First-principles data

| crystal | symmetry | system | expt. | theory | remark | result |
|---|---|---|---|---|---|---|
| Pd5SrGe2 | Immm | P = 12 GPa | - | TASK | - | mean density of states in a window of roughly ±0.2 eV centred on EF 0.343 states/eV per atom |
| 1T-TiSe2 | - | uniaxial [1-100] strain of -1.5% | - | vdW-DF | - | mean density of states in a window of roughly ±0.2 eV centred on EF 0.284 states/eV per atom; Fermi velocity averaged over the Fermi surface 2.923 10⁵ m/s; strain energy 1.791 meV atom⁻¹; σ_uniaxial (tensile > 0) -1.500 GPa |
| Co2U | Fd-3m | - | - | PBEsol | doubtful | mean density of states in a window of roughly ±0.2 eV centred on EF 1.489 states/eV per atom; largest on-site spin moment 0.680 μ_B |
| AgAl | Pmma | - | - | r2SCAN | - | mean density of states in a window of roughly ±0.2 eV centred on EF 0.163 states/eV per atom |
| NiIrSr | Imma | uniaxial [100] strain of -0.8% | - | r2SCAN-L | - | mean density of states in a window of roughly ±0.2 eV centred on EF 0.707 states/eV per atom |
| Sr2PtAl | R3m | -1.2% biaxial strain in the (0001) plane | - | PBEsol | - | mean density of states in a window of roughly ±0.2 eV centred on EF 0.806 states/eV per atom; Fermi velocity averaged over the Fermi surface 4.088 10⁵ m/s; strain energy 1.935 meV atom⁻¹; average in-plane stress (σxx + σyy)/2 (tensile > 0) -0.938 GPa |
| ZrVCN | R3m | - | - | r2SCAN+SOC | - | mean density of states in a window of roughly ±0.2 eV centred on EF 0.440 states/eV per atom; Fermi velocity averaged over the Fermi surface 4.050 10⁵ m/s |
| Pb2IrCa | Cmcm | -1% isotropic strain within the (001) plane | - | vdW-DF-cx | - | mean density of states in a window of roughly ±0.2 eV centred on EF 0.518 states/eV per atom |
| InGa2AuP4 | P-42m | - | - | HSE06 | - | mean density of states in a window of roughly ±0.2 eV centred on EF 0.311 states/eV per atom |
| hematite (Fe2O3) | - | P = 10 GPa | Fe2O3 (α, corundum, R-3c) at ambient pressure: ordered moment 5 μB (for Fe) | r2SCAN+rVV10 | doubtful: the run may have ended in a false, metastable or unconverged electronic or spin state | mean density of states in a window of roughly ±0.2 eV centred on EF 0.925 states/eV per atom; spin polarization near the Fermi level -33.58 %; largest on-site spin moment 3.023 μ_B |
| FeHf5 | C2/m | uniaxial [001] strain of +1% | - | OFR2 | - | mean density of states in a window of roughly ±0.2 eV centred on EF 1.044 states/eV per atom |
| Ga2Ir2Mg | P4/mbm | P = 3 GPa | - | LDA | - | mean density of states in a window of roughly ±0.2 eV centred on EF 0.239 states/eV per atom |
| Nb7Ta2 | C2/m | P = 8 GPa | - | PBEsol | - | mean density of states in a window of roughly ±0.2 eV centred on EF 1.342 states/eV per atom |
| NbMo2S3Se3 | P3m1 | - | - | HSE06+D3(BJ) | - | mean density of states in a window of roughly ±0.2 eV centred on EF 0.202 states/eV per atom |
| YScTi2V2Ir4 | C222 | -1.5% biaxial strain in the (001) plane | - | HSE06 | - | mean density of states in a window of roughly ±0.2 eV centred on EF 0.465 states/eV per atom; strain energy 6.536 meV atom⁻¹; average in-plane stress (σxx + σyy)/2 (tensile > 0) -4.020 GPa |
| Ni3CuV4 | Fmm2 | -0.75% isotropic strain within the (001) plane | - | r2SCAN | - | mean density of states in a window of roughly ±0.2 eV centred on EF 1.064 states/eV per atom; strain energy 1.548 meV atom⁻¹; average in-plane stress (σxx + σyy)/2 (tensile > 0) -2.786 GPa |